DFT results

[r2SCAN meta-GGA] Ge1 Zr3 in P42/n: one-dimensional rms displacement of Zr atoms at 298 K = 0.077 angstrom, one-dimensional rms displacement of Ge atoms at 298 K = 0.073 angstrom
[r²SCAN+rVV10] SnCl2·2H2O in P21/c: one-dimensional rms displacement of Sn atoms at 298 K = 0.153 angstrom, one-dimensional rms displacement of O atoms at 298 K = 0.152 angstrom, one-dimensional rms displacement of H atoms at 298 K = 0.202 angstrom, one-dimensional rms displacement of Cl atoms at 298 K = 0.163 angstrom
[r2SCAN meta-GGA] Cr3 Rb1 S3 in P63/m: one-dimensional rms displacement of Rb atoms at 298 K = 0.156 angstrom, one-dimensional rms displacement of Cr atoms at 298 K = 0.101 angstrom, one-dimensional rms displacement of S atoms at 298 K = 0.106 angstrom
[r2SCAN meta-GGA] B5 I1 Mg8 N10 in Imma: one-dimensional rms displacement of Mg atoms at 298 K = 0.092 angstrom, one-dimensional rms displacement of B atoms at 298 K = 0.090 angstrom, one-dimensional rms displacement of N atoms at 298 K = 0.093 angstrom, one-dimensional rms displacement of I atoms at 298 K = 0.144 angstrom